Simulation summary

crystal, system, theory, remark, isotropic ⁹¹Zr HFCC [MHz]
monoclinic zirconia, "(Cl_{O}–Ga_{Zr}) defect complex, charge -1, spin 1/2, on the O site with 3 Zr at a mean 2.09 Å, about C1 symmetry, nucleus: Zr with 7 O at 2.05 to 2.30 Å, 5.64 Å from the atom with the most spin", DD-PBE0 on HSE06 geometries, "hardly checked against measurements for such a metal; this charge is never the stable one; much of the isotropic part may be the PAW potential's error; the isotropic part is numerically unsure by about 3 MHz; the orbital term is left out, and may be large; the isotropic part lacks core polarization", -6.43